Computed values

r²SCAN gives trigonal GaB2P3 (P3m1, #156) (remark: doubtful: the gap is so narrow that the bands may be inverted) a hole eff. mass (directional harmonic avg.) of 0.284 m_e.

LDA predicts that tetragonal SnGeO2 (P4mm, #99) has a hole eff. mass (directional harmonic avg.) of 1.070 m_e.

PBE gives tetragonal BaCaZr2O6 (P4/mmm, #123) (on the lattice of BaSrZr2O6) (remark: doubtful) a hole eff. mass (directional harmonic avg.) of 1.287 m_e.

optB88-vdW gives trigonal Zr2TiS3Se3 (P3m1, #156) (remark: doubtful: the gap is so narrow that the bands may be inverted) a hole eff. mass (directional harmonic avg.) of 0.181 m_e.

PBE gives cubic CdZnSc4O8 (F-43m, #216) a hole eff. mass (directional harmonic avg.) of 0.945 m_e.

r²SCAN gives cubic CsSnBr3 (Pm-3m) (+1% biaxial strain in the (110) plane) a hole eff. mass (directional harmonic avg.) of 0.070 m_e, a ΔE vs. the undeformed cell of 0.764 meV per atom and a mean in-plane stress σ∥ (positive = tensile) of 0.347 GPa.

PBEsol gives Au3SbS3 (R3c) a hole eff. mass (directional harmonic avg.) of 0.424 m_e.

LDA gives tetragonal MgWO4 (magnesium tungstate) (I4_1/amd, #141) a hole eff. mass (directional harmonic avg.) of 3.140 m_e.

PBEsol gives trigonal InGa2P3 (P3m1, #156) a hole eff. mass (directional harmonic avg.) of 0.196 m_e.

r²SCAN predicts that monoclinic GeSSe (Cc, #9) (remark: doubtful) has a hole eff. mass (directional harmonic avg.) of 0.997 m_e.

LDA gives In2GaAlN4 (Pm) (+1% uniaxial strain along [010]) a hole eff. mass (directional harmonic avg.) of 0.361 m_e, a ΔE vs. the undeformed cell of 0.792 meV per atom and a longitudinal stress in uniaxial tension (+) or compression (−) of 1.954 GPa.

r²SCAN predicts that monoclinic Cd2TeSe (Cm, #8) has a hole eff. mass (directional harmonic avg.) of 0.254 m_e.

PBE gives triclinic YLaSiGeO7 (P1, #1) (+2.4% biaxial strain in the (010) plane) a hole eff. mass (directional harmonic avg.) of 2.608 m_e.

LDA predicts that TiSiC2 (P3m1) has a hole eff. mass (directional harmonic avg.) of 0.379 m_e.

PBE+D4 gives monoclinic Mg3CdZn4O8 (Pm, #6) (+2% uniaxial strain along [001]) a hole eff. mass (directional harmonic avg.) of 0.676 m_e.

LDA predicts that trigonal ScInN2 (P-3m1, #164) has a hole eff. mass (directional harmonic avg.) of 0.399 m_e.

PBE predicts that orthorhombic magnesium germanium nitride has a hole eff. mass (directional harmonic avg.) of 0.564 m_e.

PBE+D3 gives rhombohedral RbLaO2 (R-3m, #166) (remark: doubtful) a hole eff. mass (directional harmonic avg.) of 1.305 m_e.

PBEsol predicts that trigonal BaSrPbSnO6 (P3m1, #156) has a hole eff. mass (directional harmonic avg.) of 2.412 m_e.

r²SCAN predicts that thenardite (sodium sulphate) (+3% biaxial strain in the (001) plane) (remark: doubtful) has a hole eff. mass (directional harmonic avg.) of 5.865 m_e.

GFN1-xTB (tight binding) predicts that orthorhombic AlB3N4 (Imm2, #44) (remark: doubtful: it relaxed to a cell whose proportions differ from the given one's by over 8%) has a hole eff. mass (directional harmonic avg.) of 1.351 m_e.

PBEsol predicts that tetragonal Ba2HfPbO6 (P4/mmm, #123) (-2.4% uniaxial strain along [001]) (remark: doubtful) has a hole eff. mass (directional harmonic avg.) of 1.380 m_e.

PBEsol gives monoclinic Ga2PAs (Cm, #8) a hole eff. mass (directional harmonic avg.) of 0.156 m_e.

PBEsol+D3(BJ) gives monoclinic GaAlO3 (Cm, #8) (at 1.5 GPa) (remark: doubtful) a hole eff. mass (directional harmonic avg.) of 3.735 m_e.

LDA gives SnO (Pmn21) (-3% biaxial strain in the (010) plane, other dimensions held) a hole eff. mass (directional harmonic avg.) of 0.811 m_e, a ΔE vs. the undeformed cell of 10.06 meV per atom and a mean in-plane stress σ∥ (positive = tensile) of -3.309 GPa.

r²SCAN gives ScSbSe3 (R3m) a hole eff. mass (directional harmonic avg.) of 0.486 m_e.

Experiment gives unstrained TiO2 (anatase, I41/amd) a hole mass of 0.8 m_e (298 K). PBE+U gives rutile titanium dioxide (P4_2/mnm, #136) (-2.4% uniaxial strain along [001]) a hole eff. mass (directional harmonic avg.) of 2.487 m_e, a ΔE vs. the undeformed cell of 7.329 meV per atom and a longitudinal stress in uniaxial tension (+) or compression (−) of -8.947 GPa.

PBE gives Hf2Zr3O10 (I4/mmm) (remark: doubtful) a hole eff. mass (directional harmonic avg.) of 0.741 m_e.

optB86b-vdW+U predicts that TaSbO5 (Cmcm) has a hole eff. mass (directional harmonic avg.) of 2.391 m_e.

PBEsol predicts that 2H delafossite copper gallium oxide (remark: doubtful) has a hole eff. mass (directional harmonic avg.) of 3.113 m_e.

mBJ predicts that monoclinic KNaH4N2 (Pm, #6) (remark: doubtful) has a hole eff. mass (directional harmonic avg.) of 4.088 m_e.

PBEsol gives tetragonal SrCaZr2O6 (I-42m, #121) a hole eff. mass (directional harmonic avg.) of 0.959 m_e.